Simulation summary

A Sb dopant on a Sn site (SbSn) (site 4 of 5) in trigonal S4Se6Sn5 (space group P3m1) (1 in 15) was studied in mBEEF (remark: doubtful: it includes the strain energy of another functional's geometry), where its substitution energy equals 0.91 eV.
Cd substituting for Fe in FeIr3 (space group Pm-3m) (1 in 8) was studied in hybrid DFT (HSE06) (remark: doubtful), where its net spin moment of the cell equals 27.46 μB.
Within DFT (r2SCAN), a tetragonal AlBaSi2Zn(100) slab (space group I-4m2) (8.9 Å film) is found to have a mean distance to the nearest neighbour of 2.680 Å, a distance between the film's outermost nuclei of 7.114 Å and a shortest distance between two atoms of 2.449 Å.
A two-dimensional (2D) nanosheet of triclinic S3SeSn2 (space group P-1) (2 layers) was studied in HSE06+D3, where its computed band gap equals 1.98 eV.